Computed values

Ge2Si5C5 in P3m1, at a pressure of 1 GPa
functional: DFT-r2SCAN
lattice constant a: 2.966 Å
lattice constant c: 19.63 Å
density: 3.839 g/cm³
mean distance to the nearest neighbour: 1.909 Å